EuPd2Pt2Ag in Imm2; PBEsol (remark: without LO-TO splitting); highest-frequency Γ mode without LO–TO splitting 275 cm⁻¹
MgCdZn2TeS3 in Cm; HSE06; theoretical band gap E_g 2.18 eV